DFT results

reaction Hf(MeCp)(NH3)* → Hf(MeCp)* + NH3* on Hf/N-terminated HfN(100) by rev-vdW-DF2 => length of the breaking Hf-N bond in the transition state 3.58 angstrom, ν‡ (magnitude of the imaginary frequency, fixed slab) 106 cm-1, net adsorbate charge at the transition state from Bader analysis 0.13 e, change in forward activation energy on including zero-point energy -0.04 eV